First-principles data

Q: What does DFT-PBEsol give for monoclinic Li$_{2}$NiAlO$_{4}$ [C2/m, No. 12] (+1.5% (001) biaxial strain)?
A: The a-axis length is 9.760 Å, the b is 2.883 Å, the cell length c is 4.820 Å, the mass density is 4.080 g cm⁻³, the nearest-neighbor distance averaged over all atoms is 1.925 Å and the d$_{min}$(Al–first shell) is 1.877 Å.